Calculated properties

Q: What does LAK on r2SCAN geometries give for an O atom (bonded to 4 In; 3.90 Å from the defect) at interstitial H (charge +1; as a hydroxyl; nearest metals In at 2.7 Å, Zn at 2.7 Å, In at 2.8 Å, In at 2.9 Å and In at 3.2 Å) in amorphous ternary oxide containing indium and zinc in a mole ratio of 5 to 1 (remark: such values missed their lab check; a learned potential made the glass; includes a lasting rearrangement of the glass)?
A: The ¹⁷O quadrupolar coupling constant C_Q is -1.95 MHz.

Task: estimate the HSE06 on r2SCAN geometries result for an O atom (bonded to 4 Zn; 3.19 Å from the defect) at an O vacancy (charge +2; the missing O was bonded to 4 Zn; nearest metals Zn at 1.9 Å, Zn at 2.2 Å, Zn at 2.5 Å, Zn at 2.5 Å and Zn at 3.3 Å) in amorphous ternary oxide containing indium and zinc in a mole ratio of 1 to 5 (remark: such values missed their lab check; a learned potential made the glass).
Answer: ¹⁷O quadrupolar coupling constant C_Q -2.06 MHz

Q: What does HSE06 on r2SCAN geometries give for an O atom (bonded to 3 In and 1 Ga; 3.16 Å from the defect) at interstitial H (charge +1; as a hydroxyl; nearest metals Ga at 2.5 Å, In at 2.5 Å, Ga at 2.7 Å, In at 2.7 Å and Ga at 3.0 Å) in amorphous In-Ga oxide (In:Ga = 3:1) (remark: such values missed their lab check; a learned potential made the glass; includes a lasting rearrangement of the glass)?
A: The ¹⁷O quadrupolar coupling constant C_Q is -1.86 MHz.

Task: estimate the r²SCAN result for an O atom (bonded to 2 In and 2 Zn; 3.40 Å from the defect) at interstitial H (charge -1; as H on metal; nearest metals Zn at 1.7 Å, In at 1.9 Å, Zn at 2.6 Å, In at 3.2 Å and In at 3.3 Å) in non-crystalline In–Ga–Zn oxide with [In]:[Ga]:[Zn] = 5:1:3 (remark: such values missed their lab check; a learned potential made the glass; usually not the lowest form at this charge; includes a lasting rearrangement of the glass).
Answer: ¹⁷O quadrupolar coupling constant C_Q -2.24 MHz and electric field gradient asymmetry parameter 0.28